| formula | symmetry | theory | remark | net spin moment [μ_B/atom] |
|---|---|---|---|---|
| orthorhombic titanium vanadium oxide (TiV2O6) | Amm2, #38 | HSEsol | the magnetic order is undecided | 0.0 |
| monoclinic AuAgSiSe3 | Cc, #9 | r²SCAN+rVV10 | - | 0.0 |
| C40 NbGe2 | - | r²SCAN | - | 0.0 |
| Na3Ni2SbO6 | C2/m | r²SCAN+U | - | 0.0 |
| monoclinic lithium copper chloride (LiCuCl4) | P21/c, #14 | r²SCAN+U+rVV10 | - | 0.0 |
| triclinic CuNOF4 | P-1, #2 | r²SCAN+rVV10 | - | 0.0 |
| TiV4B6 | Cmmm | r²SCAN | - | 0.0 |
| tetragonal Bi2YBa4SbO12 | P4/mmm, #123 | r²SCAN | - | 0.0 |